DFT results

[PBEsol on HSE06 geometries] α-Al2O3 [R-3c], Zn on Al's site next to interstitial H, charge -1, spin 1/2, about C3 symmetry, nucleus: Al with 6 O at 1.85 to 1.98 Å, 3.68 Å from the atom with the most spin, mean of 3 alike (remark: this charge is never the stable one; the isotropic part lacks core polarization): a_iso(²⁷Al) = 8.34 MHz, b(²⁷Al) = (A∥ − A_iso)/2 = 0.71 MHz
[PBEsol on HSE06 geometries] wurtzite aluminum nitride, Zn(Al)-Zn(Al) pair, charge +1, spin 3/2, about Cs symmetry, nucleus: Al with 4 N at 1.87 to 1.91 Å, 1.91 Å from the atom with the most spin, mean of 2 alike, the lower in isotropic coupling's size of 2 such (remark: the isotropic part lacks core polarization): a_iso(²⁷Al) = -5.23 MHz, b(²⁷Al) = (A∥ − A_iso)/2 = 0.33 MHz